DFT results

According to HSE06 (partly with r2SCAN force constants) + T-matrix and Boltzmann transport, a P atom occupying an Al lattice site in α-aluminum oxide (neutral, 1e20 defects/cm³, averaged over directions) (remark: the same calculation in r2SCAN missed its lab check) has a lattice thermal conductivity reduction at 300 K of 19 % and a thermal resistivity increment ΔW (300 K) of 6.3 m K/kW.